With r²SCAN, we obtain for ZrTi2TaVN5 (Imm2, no. 44) a density of electronic states g(E) within roughly 0.2 eV on either side of the Fermi level of 0.448 states/eV per atom, a spin polarization around the Fermi energy of 14.76 % and a maximum spin magnetic moment on a single atom of 1.783 μ_B.
With GGA-PBE, we obtain for NbTi3C4 (Pmmm, no. 47) ((001) plane strained biaxially by +2.4%, remaining dimensions unchanged) (remark: doubtful: the k-mesh, or the interpolation on it, may be too coarse) a density of electronic states g(E) within roughly 0.2 eV on either side of the Fermi level of 0.256 states/eV per atom.
Calculations on TaMoS4 (P-6m2) (-3.6% biaxial strain in the (0001) plane) with DFT-LDA yield a density of electronic states g(E) within roughly 0.2 eV on either side of the Fermi level of 0.394 states/eV per atom.
With rev-vdW-DF2, we obtain for GePb2C2 (R3m) a density of electronic states g(E) within roughly 0.2 eV on either side of the Fermi level of 0.281 states/eV per atom.